{"formula": "Be1 Se2 Sn1", "sg": "No. 186", "xc": "r2SCAN", "remark": "doubtful: it includes the strain energy of another functional's geometry", "formation energy [eV per atom]": -0.5}
{"formula": "Ga1 Ge3 H12 N1", "sg": "No. 160", "xc": "vdW-DF-cx", "remark": "doubtful: it includes the strain energy of another functional's geometry", "formation energy [eV per atom]": 0.1}
{"formula": "Po1 Se4 Te1", "sg": "No. 10", "xc": "r²SCAN+rVV10", "formation energy [eV per atom]": -0.1}
{"formula": "As1 Cs2 Li1 Na3 P1", "sg": "No. 6", "xc": "r²SCAN+D3(BJ)", "formation energy [eV per atom]": -0.5}
{"formula": "Cs3 H1 O4 S1", "sg": "No. 215", "xc": "PBEsol+D3", "formation energy [eV per atom]": -1.7}
{"formula": "Cd1 Hg2 S2 Se1 Te1 Zn1", "sg": "No. 6", "xc": "N12", "formation energy [eV per atom]": -0.3}
{"formula": "Cs1 Fr1 In2 S4", "sg": "No. 5", "xc": "r²SCAN+D3(BJ)", "formation energy [eV per atom]": -1.2}
{"formula": "Ag3 B1 Mg1", "sg": "No. 194", "xc": "r2SCAN", "formation energy [eV per atom]": 0.3}
{"formula": "Mo1 N4 Ru2 Ti1", "sg": "No. 156", "xc": "PBEsol", "formation energy [eV per atom]": -0.3}
{"formula": "Ca1 In3 Zn1", "sg": "No. 107", "xc": "HSE06", "remark": "doubtful: it includes the strain energy of another functional's geometry", "formation energy [eV per atom]": -0.3}
{"formula": "TaV2 Laves phase", "sg": "No. 227", "xc": "TPSS", "formation energy [eV per atom]": -0.1}
{"formula": "As1 Ga5 N4", "sg": "No. 160", "xc": "r2SCAN", "formation energy [eV per atom]": -0.4}
{"formula": "TiNbTa4C6", "sg": "C2/m", "xc": "LDA", "remark": "doubtful: it includes the strain energy of another functional's geometry", "formation energy [eV per atom]": -0.8}
{"formula": "Ga1 Mo6 Si1", "sg": "No. 200", "xc": "HSE06", "formation energy [eV per atom]": -0.3}
{"formula": "C1 N3 Ta1 Ti3", "sg": "No. 187", "xc": "r2SCAN", "remark": "doubtful: it includes the strain energy of another functional's geometry", "formation energy [eV per atom]": -1.4}
{"formula": "Cs2PbCl2At2", "sg": "I4/mmm", "xc": "MS2", "remark": "doubtful: it includes the strain energy of another functional's geometry", "formation energy [eV per atom]": -1.5}